{"formula": "hexagonal YGaO3", "sg": "P6_3cm", "xc": "DFT (r2SCAN)", "lattice thermal conductivity along a at 300 K by the Boltzmann equation in r2SCAN [W/(m K)]": 9.58, "lattice thermal conductivity along b at 300 K by the Boltzmann equation in r2SCAN [W/(m K)]": 9.58, "lattice thermal conductivity along c at 300 K by the Boltzmann equation in r2SCAN [W/(m K)]": 14.89, "free path beyond which half of the heat is carried at 300 K by the Boltzmann equation in r2SCAN [nm]": 101.9, "mean lattice thermal conductivity with one isotope of each element at 300 K by the Boltzmann equation in r2SCAN [W/(m K)]": 11.37, "share of the heat-carrying phonons' scattering that is by four-phonon collisions at 300 K by the Boltzmann equation in r2SCAN [%]": 3.7}
{"formula": "CdGa4Sb4Se", "sg": "R3m", "xc": "r²SCAN+rVV10", "lattice thermal conductivity along a at 300 K by the Boltzmann equation in r2SCAN [W/(m K)]": 12.83, "lattice thermal conductivity along b at 300 K by the Boltzmann equation in r2SCAN [W/(m K)]": 12.83, "lattice thermal conductivity along c at 300 K by the Boltzmann equation in r2SCAN [W/(m K)]": 7.74, "free path beyond which half of the heat is carried at 300 K by the Boltzmann equation in r2SCAN [nm]": 125.1, "mean lattice thermal conductivity with one isotope of each element at 300 K by the Boltzmann equation in r2SCAN [W/(m K)]": 11.35, "share of the heat-carrying phonons' scattering that is by four-phonon collisions at 300 K by the Boltzmann equation in r2SCAN [%]": 17.6}
{"formula": "HfTi3O8", "sg": "P-1", "xc": "DFT (r2SCAN)", "lattice thermal conductivity along a at 300 K by the Boltzmann equation in r2SCAN [W/(m K)]": 4.03, "lattice thermal conductivity along b at 300 K by the Boltzmann equation in r2SCAN [W/(m K)]": 3.66, "lattice thermal conductivity along c at 300 K by the Boltzmann equation in r2SCAN [W/(m K)]": 3.83, "free path beyond which half of the heat is carried at 300 K by the Boltzmann equation in r2SCAN [nm]": 13.6, "mean lattice thermal conductivity with one isotope of each element at 300 K by the Boltzmann equation in r2SCAN [W/(m K)]": 3.85, "share of the heat-carrying phonons' scattering that is by four-phonon collisions at 300 K by the Boltzmann equation in r2SCAN [%]": 10.0}
{"formula": "SrCu2O2", "sg": "I41/amd", "xc": "DFT (r2SCAN)", "lattice thermal conductivity along a at 300 K by the Boltzmann equation in r2SCAN [W/(m K)]": 2.45, "lattice thermal conductivity along b at 300 K by the Boltzmann equation in r2SCAN [W/(m K)]": 2.45, "lattice thermal conductivity along c at 300 K by the Boltzmann equation in r2SCAN [W/(m K)]": 2.66, "free path beyond which half of the heat is carried at 300 K by the Boltzmann equation in r2SCAN [nm]": 9.2, "mean lattice thermal conductivity with one isotope of each element at 300 K by the Boltzmann equation in r2SCAN [W/(m K)]": 2.53, "share of the heat-carrying phonons' scattering that is by four-phonon collisions at 300 K by the Boltzmann equation in r2SCAN [%]": 20.5}
{"formula": "RbK2Au3P2", "sg": "R-3m", "xc": "r²SCAN+rVV10", "lattice thermal conductivity along a at 300 K by the Boltzmann equation in r2SCAN [W/(m K)]": 0.76, "lattice thermal conductivity along b at 300 K by the Boltzmann equation in r2SCAN [W/(m K)]": 0.76, "lattice thermal conductivity along c at 300 K by the Boltzmann equation in r2SCAN [W/(m K)]": 0.78, "free path beyond which half of the heat is carried at 300 K by the Boltzmann equation in r2SCAN [nm]": 13.9, "mean lattice thermal conductivity with one isotope of each element at 300 K by the Boltzmann equation in r2SCAN [W/(m K)]": 0.77, "share of the heat-carrying phonons' scattering that is by four-phonon collisions at 300 K by the Boltzmann equation in r2SCAN [%]": 18.4}
{"formula": "Ca4Ta2O9", "sg": "P-3c1", "xc": "DFT (r2SCAN)", "lattice thermal conductivity along a at 300 K by the Boltzmann equation in r2SCAN [W/(m K)]": 4.72, "lattice thermal conductivity along b at 300 K by the Boltzmann equation in r2SCAN [W/(m K)]": 4.72, "lattice thermal conductivity along c at 300 K by the Boltzmann equation in r2SCAN [W/(m K)]": 5.08, "free path beyond which half of the heat is carried at 300 K by the Boltzmann equation in r2SCAN [nm]": 43.5, "mean lattice thermal conductivity with one isotope of each element at 300 K by the Boltzmann equation in r2SCAN [W/(m K)]": 4.89, "share of the heat-carrying phonons' scattering that is by four-phonon collisions at 300 K by the Boltzmann equation in r2SCAN [%]": 4.1}
{"formula": "sulvanite-type Cu3NbSe4", "xc": "DFT (r2SCAN)", "lattice thermal conductivity along a at 300 K by the Boltzmann equation in r2SCAN [W/(m K)]": 5.63, "lattice thermal conductivity along b at 300 K by the Boltzmann equation in r2SCAN [W/(m K)]": 5.63, "lattice thermal conductivity along c at 300 K by the Boltzmann equation in r2SCAN [W/(m K)]": 5.63, "free path beyond which half of the heat is carried at 300 K by the Boltzmann equation in r2SCAN [nm]": 91.5, "mean lattice thermal conductivity with one isotope of each element at 300 K by the Boltzmann equation in r2SCAN [W/(m K)]": 5.72, "share of the heat-carrying phonons' scattering that is by four-phonon collisions at 300 K by the Boltzmann equation in r2SCAN [%]": 11.0}
{"formula": "NdBO3", "sg": "P-1", "xc": "DFT (r2SCAN)", "lattice thermal conductivity along a at 300 K by the Boltzmann equation in r2SCAN [W/(m K)]": 2.94, "lattice thermal conductivity along b at 300 K by the Boltzmann equation in r2SCAN [W/(m K)]": 2.78, "lattice thermal conductivity along c at 300 K by the Boltzmann equation in r2SCAN [W/(m K)]": 3.02, "free path beyond which half of the heat is carried at 300 K by the Boltzmann equation in r2SCAN [nm]": 17.6, "mean lattice thermal conductivity with one isotope of each element at 300 K by the Boltzmann equation in r2SCAN [W/(m K)]": 2.75, "share of the heat-carrying phonons' scattering that is by four-phonon collisions at 300 K by the Boltzmann equation in r2SCAN [%]": 14.1}
{"formula": "ordered Ga0.5Al0.5N", "sg": "P3m1", "xc": "r²SCAN+rVV10", "lattice thermal conductivity along a at 300 K by the Boltzmann equation in r2SCAN [W/(m K)]": 220.40, "lattice thermal conductivity along b at 300 K by the Boltzmann equation in r2SCAN [W/(m K)]": 220.40, "lattice thermal conductivity along c at 300 K by the Boltzmann equation in r2SCAN [W/(m K)]": 135.22, "free path beyond which half of the heat is carried at 300 K by the Boltzmann equation in r2SCAN [nm]": 524.3, "mean lattice thermal conductivity with one isotope of each element at 300 K by the Boltzmann equation in r2SCAN [W/(m K)]": 206.77, "share of the heat-carrying phonons' scattering that is by four-phonon collisions at 300 K by the Boltzmann equation in r2SCAN [%]": 2.7}
{"formula": "ordered Mg0.75Hg0.25Te", "sg": "P-43m", "xc": "r²SCAN+rVV10", "lattice thermal conductivity along a at 300 K by the Boltzmann equation in r2SCAN [W/(m K)]": 2.26, "lattice thermal conductivity along b at 300 K by the Boltzmann equation in r2SCAN [W/(m K)]": 2.26, "lattice thermal conductivity along c at 300 K by the Boltzmann equation in r2SCAN [W/(m K)]": 2.26, "free path beyond which half of the heat is carried at 300 K by the Boltzmann equation in r2SCAN [nm]": 21.0, "mean lattice thermal conductivity with one isotope of each element at 300 K by the Boltzmann equation in r2SCAN [W/(m K)]": 2.31, "share of the heat-carrying phonons' scattering that is by four-phonon collisions at 300 K by the Boltzmann equation in r2SCAN [%]": 26.2}
{"formula": "trirutile MgSb2O6", "xc": "DFT (r2SCAN)", "lattice thermal conductivity along a at 300 K by the Boltzmann equation in r2SCAN [W/(m K)]": 27.51, "lattice thermal conductivity along b at 300 K by the Boltzmann equation in r2SCAN [W/(m K)]": 27.51, "lattice thermal conductivity along c at 300 K by the Boltzmann equation in r2SCAN [W/(m K)]": 33.03, "free path beyond which half of the heat is carried at 300 K by the Boltzmann equation in r2SCAN [nm]": 112.0, "mean lattice thermal conductivity with one isotope of each element at 300 K by the Boltzmann equation in r2SCAN [W/(m K)]": 29.82, "share of the heat-carrying phonons' scattering that is by four-phonon collisions at 300 K by the Boltzmann equation in r2SCAN [%]": 2.6}
{"formula": "Y2SiP", "sg": "Cmcm", "xc": "DFT (r2SCAN)", "remark": "without scattering by electrons; metallic, and in good metals electrons carry most of the heat; the lattice part leaves out scattering by electrons, so may be too high", "lattice thermal conductivity along a at 300 K by the Boltzmann equation in r2SCAN [W/(m K)]": 16.05, "lattice thermal conductivity along b at 300 K by the Boltzmann equation in r2SCAN [W/(m K)]": 6.28, "lattice thermal conductivity along c at 300 K by the Boltzmann equation in r2SCAN [W/(m K)]": 15.01, "mean lattice thermal conductivity with one isotope of each element at 300 K by the Boltzmann equation in r2SCAN [W/(m K)]": 12.47, "lattice thermal conductivity in its best direction at 300 K by the Boltzmann equation in r2SCAN [W/(m K)]": 16.05}